According to r²SCAN, an O vacancy with 2 neighboring O replaced by 2 N, near the a-HfO2/a-In2O3 interface (in the amorphous HfO2, 0.0 Å away from interface 1) (remark: one site in one model; a metastable level in HSE06; involves a charge at which two N have bonded as N2 or its anion; the defect moves or rebonds away from this site; includes a wider rearrangement of the stack; an unsure charge correction; the same calculation in HSE06 missed its lab check) has a transition level above valence band of amorphous In2O3 (+4/+3) of 0.97 eV.